First-principles data

[r2SCAN with the gap of HSE06, with independent particles] O6 Rb1 Te2 Tl3 [#150]: imaginary refractive index k of the film at 532 nm = 0.00, index of refraction of the film at 532 nm = 2.14